Simulation summary

Crystal	Method	Mean atomic volume [Å³/atom]
rock-salt cobalt monocarbide	r2SCAN	7.9